First-principles data

monoclinic Sc₄CoGa (space group C2/c, #15) by DFT (r2SCAN) -> average Bader volume of Sc 15.0 Å3, average Bader volume of Co 26.2 Å3, average Bader volume of Ga 37.4 Å3
monoclinic Tb₅DyN₆ (space group C2/m, #12) by DFT (r2SCAN) -> average Bader volume of Tb 14.5 Å3, average Bader volume of Dy 14.1 Å3, average Bader volume of N 15.4 Å3
hexagonal Ti₆RhGe₂ (space group P6̄2m, #189) by DFT (r2SCAN) -> average Bader volume of Ti 12.3 Å3, average Bader volume of Rh 24.8 Å3, average Bader volume of Ge 23.9 Å3
tetragonal NiCoGaO₄ (space group P4₁22, #91) by r²SCAN+U -> average Bader volume of Ni 8.2 Å3, average Bader volume of Co 7.1 Å3, average Bader volume of Ga 8.8 Å3, average Bader volume of O 10.9 Å3
orthorhombic K₂SeO₄ (space group Fddd, #70) by DFT (r2SCAN) -> average Bader volume of K 20.4 Å3, average Bader volume of Se 8.6 Å3, average Bader volume of O 19.2 Å3
monoclinic Ca₄ZnFe₃Si₈O₂₄ (space group P2, #3) by r²SCAN+U -> average Bader volume of Ca 11.7 Å3, average Bader volume of Zn 8.6 Å3, average Bader volume of Fe 9.2 Å3, average Bader volume of Si 2.8 Å3, average Bader volume of O 14.4 Å3
Co2VGe (space group Fm-3m) by DFT (r2SCAN) -> average Bader volume of Co 11.8 Å3, average Bader volume of V 9.4 Å3, average Bader volume of Ge 13.9 Å3
tetragonal TlZrTaO₆ (space group P4₂nm, #102) by DFT (r2SCAN) -> average Bader volume of Tl 15.2 Å3, average Bader volume of Zr 10.2 Å3, average Bader volume of Ta 9.1 Å3, average Bader volume of O 13.7 Å3
orthorhombic Ca₅Te₄Se (space group Immm, #71) by r²SCAN+rVV10 -> average Bader volume of Ca 14.6 Å3, average Bader volume of Te 48.2 Å3, average Bader volume of Se 41.5 Å3
PaHBr2 (space group R3m) by r²SCAN+rVV10 -> average Bader volume of Pa 20.4 Å3, average Bader volume of H 6.7 Å3, average Bader volume of Br 32.9 Å3
tetragonal AlCrGeO₆ (space group P4₂nm, #102) by r²SCAN+U -> average Bader volume of Al 3.1 Å3, average Bader volume of Cr 6.3 Å3, average Bader volume of Ge 6.0 Å3, average Bader volume of O 11.2 Å3
hexagonal ScNi₂Cu₃ (space group P6/mmm, #191) by DFT (r2SCAN) -> average Bader volume of Sc 11.2 Å3, average Bader volume of Ni 13.5 Å3, average Bader volume of Cu 13.5 Å3
monoclinic KSc₅Se₈ (space group C2/m, #12) by r²SCAN+rVV10 -> average Bader volume of K 24.5 Å3, average Bader volume of Sc 10.7 Å3, average Bader volume of Se 34.3 Å3
tetragonal InGe₂TaO₈ (space group I4̄m2, #119) by DFT (r2SCAN) -> average Bader volume of In 10.5 Å3, average Bader volume of Ge 7.9 Å3, average Bader volume of Ta 8.8 Å3, average Bader volume of O 12.7 Å3
tetragonal AgInGeTe₄ (space group I4̄, #82) by r²SCAN+rVV10 -> average Bader volume of Ag 25.1 Å3, average Bader volume of In 24.4 Å3, average Bader volume of Ge 20.7 Å3, average Bader volume of Te 38.6 Å3
Hf4ZnC2 (space group Cmcm) by DFT (r2SCAN) -> average Bader volume of Hf 14.4 Å3, average Bader volume of Zn 22.6 Å3, average Bader volume of C 14.7 Å3
monoclinic PtAu₂Sn₈ (space group C2/m, #12) by DFT (r2SCAN) -> average Bader volume of Pt 24.9 Å3, average Bader volume of Au 25.7 Å3, average Bader volume of Sn 25.1 Å3
Y2ScAlO6 (space group P21/c) by DFT (r2SCAN) -> average Bader volume of Y 12.1 Å3, average Bader volume of Sc 7.9 Å3, average Bader volume of Al 3.2 Å3, average Bader volume of O 12.8 Å3
monoclinic Mg₂Ni₂In₃ (space group C2/m, #12) by DFT (r2SCAN) -> average Bader volume of Mg 7.3 Å3, average Bader volume of Ni 21.6 Å3, average Bader volume of In 24.3 Å3
TiTaNbPd (space group F-43m) by DFT (r2SCAN) -> average Bader volume of Ti 10.6 Å3, average Bader volume of Ta 16.8 Å3, average Bader volume of Nb 18.4 Å3, average Bader volume of Pd 20.2 Å3
orthorhombic ZrTiCo₂ (space group Cmcm, #63) by DFT (r2SCAN) -> average Bader volume of Zr 13.8 Å3, average Bader volume of Ti 10.6 Å3, average Bader volume of Co 17.8 Å3
cubic RuRhZnSb (space group F4̄3m, #216) by DFT (r2SCAN) -> average Bader volume of Ru 16.5 Å3, average Bader volume of Rh 16.4 Å3, average Bader volume of Zn 10.8 Å3, average Bader volume of Sb 16.1 Å3
Mn22NiC6 (space group Fm-3m) by DFT (r2SCAN) -> average Bader volume of Mn 10.7 Å3, average Bader volume of Ni 12.0 Å3, average Bader volume of C 9.7 Å3
trigonal KCaUBr₆ (space group P3̄1c, #163) by r²SCAN+U -> average Bader volume of K 23.4 Å3, average Bader volume of Ca 13.9 Å3, average Bader volume of U 23.0 Å3, average Bader volume of Br 45.3 Å3